amorphous In-Ga-Zn oxide (In:Ga:Zn = 1:1:2), O atom (neighbours Zn at 1.96 Å (which has 3 O), Zn at 2.02 Å (4 O), In at 2.19 Å (6 O), Ga at 2.23 Å (6 O), In at 2.37 Å (4 O); 3.15 Å from the defect) at an O vacancy holding one H (charge 0; as H on metal; the missing O was bonded to 2 Ga and 1 Zn; nearest metals In at 1.9 Å, Zn at 2.2 Å, Ga at 2.7 Å, In at 3.0 Å and Ga at 3.1 Å); r2SCAN (remark: a learned potential made the glass; it may ionize in a larger cell; this form is never the stable one in HSE06); spin-up minus spin-down s-electron count in the atomic PAW sphere: 0.011 electrons; l = 1 projected spin population in the atom's PAW augmentation sphere: 0.087 electrons